DFT results

low-density non-crystalline InGaZnO4 (mass density 5.53 g/cm³), O atom (bonded to 1 In, 1 Ga and 1 Zn; 3.11 Å from the defect) at an O vacancy holding one H (charge -1; as H on metal; the missing O was bonded to 1 In, 1 Ga and 2 Zn; nearest metals Ga at 1.9 Å, Zn at 2.0 Å, In at 2.2 Å, Zn at 2.7 Å and Ga at 3.5 Å) by r²SCAN (remark: such values missed their lab check; a learned potential made the glass; it may ionize in a larger cell; metals trap two of the electrons, and in HSE06 such forms are almost never as stable as charge +1) → quadrupole coupling C_Q of ¹⁷O 5.13 MHz, field-gradient asymmetry η 0.49